DFT results

formula; space group; system; functional; remark; m_e* [m0]; experiment
In2SeTe; R3m; -; r2SCAN+D3(BJ); -; 0.08; -
Ge2Hf3O16SiSn2; Pmm2; -; PBEsol; -; 0.32; -
SSe2TeW2; Cm; -; r2SCAN+D3(BJ); -; 0.51; -
Cd3ZnTeSe3; R3m; -; PBE+D3(BJ); -; 0.05; -
scandium orthoaluminate; R3c; -; r2SCAN+D3(BJ); -; 3.15; -
Al2As2GaInSb2; Fmm2; -; PBEsol; doubtful: the gap is so narrow that the bands may be inverted; 0.12; -
S2SnZn; R3m; -; GLLB-SC; -; 0.53; -
HfO8Ti2Zr; P422; -; PBEsol; -; 2.98; -
3R-molybdenum(IV) selenide; -; -; r2SCAN+rVV10; -; 0.62; MoSe2 (P63/mmc): electron mass = 0.8 m_e (monolayer)
BaO4SrTi; I4mm; -; PBEsol; doubtful; 0.62; -
IrK4O4; I4/m; -; r2SCAN+D3(BJ)-ATM; -; 4.40; -
GaGeO7ScSi; P1; -; r2SCAN; -; 0.47; -
Al3As2Ga3Sb4; C222; -; LDA; -; 0.06; -
tetradymite Bi2STe2; -; free-standing 2D crystal, 1-layer; PBE+D3(BJ); -; 0.10; -
GeO16Si6Sn; C2; -; PBE; -; 0.87; -
β-divanadium pentoxide; P2_1/m; free-standing 2D crystal, 1-layer; PBE+D3(BJ); -; 0.69; -
BiK2O6Sb; R3; -; PBEsol; -; 0.51; -
In3Ga3Se5Te; Cm; sheet, 2 layers; PBE+D3(BJ); -; 0.15; -
Mo2SSe3; Cm; free-standing 2D crystal, thickness of 2 layers; optB88-vdW; -; 0.60; -
Mo2S3Se; P2/m; sheet, 2 layers; PBE+D3(BJ); doubtful; 0.78; -
CdGeO6SiZn; Pc; -; mBJ; -; 0.35; -
GeHf2O8Si; P-1; -; TPSS; -; 0.59; -
delta-gallium monoselenide; -; free-standing 2D crystal, thickness of 2 layers; GLLB-SC; -; 0.16; -
Ga3InP3Sb; R3m; -; LDA; -; 0.11; -
Ga2AlInO6; R3; -; revPBE; -; 0.26; -
MgS2SeZn2; P3m1; -; PW91; -; 0.17; -
SnPS3; R-3; -; r2SCAN+rVV10; doubtful: differences from other cells or methods may come from unequal k-meshes, smearings or other settings; 0.94; -
boron nitride; P-6m2; free-standing 2D crystal, thickness of 2 layers; non-SCC DFTB+LJ (tight binding); -; 0.54; -
Al2LaLuO6; I-42m; -; LDA; -; 0.73; -
dibismuth tritelluride; -; free-standing 2D crystal; PBE; -; 0.09; -
zinc silicon nitride; P3m1; -; PBE; -; 0.21; -
AlN4Sc2Y; Pmm2; -; r2SCAN; doubtful; 0.27; -